Calculated properties

- YHf2N3 (space group P-3m1), (11-20) surface, 9.7 Å film: PET-OMAD-S (machine-learned potential) surface energy 2.6 J/m²
- MgZn4S4Te (space group R3m), (11-20) surface, 7.9 Å film: PBEsol surface energy 0.4 J/m²
- GaMg$_{3}$ (space group Pm$\bar{3}$m), (111)-oriented surface, 12.5 Å film: r²SCAN surface energy 0.6 J/m²
- GaTaO4 (space group Pna21), (010) surface, 9.3 Å film: r²SCAN surface energy 1.8 J/m²
- CoNbSi (space group P4/nmm), (001)-oriented surface, 18.5 Å film: r²SCAN+rVV10 (remark: doubtful: it includes the strain energy of another functional's geometry) surface energy 2.8 J/m²
- AsPd$_{4}$ (space group P$\bar{4}$2$_{1}$c), (001)-oriented surface, 5.7 Å film: HSEsol (remark: doubtful: it includes the strain energy of another functional's geometry) surface energy 1.7 J/m²
- CuGeNO (space group Pmc2$_{1}$), (110)-oriented surface, 8.4 Å film: PET-OMAD-S (machine-learned potential) surface energy 1.2 J/m²
- Ru$_{3}$V$_{2}$Zr (space group P4/mmm), (110)-oriented surface, 8.4 Å film: mBEEF (remark: doubtful: it includes the strain energy of another functional's geometry) surface energy 2.5 J/m²